First-principles data

compound & symmetry & system & functional & γ$_{surf}$ [J m-2] \\
\hline
orthorhombic Al$_{5}$NP$_{3}$As & Imm2 & (1 0 0)-oriented surface, t$_{film}$ = 5.6 Å & GGA-PBEsol & 1.02 \\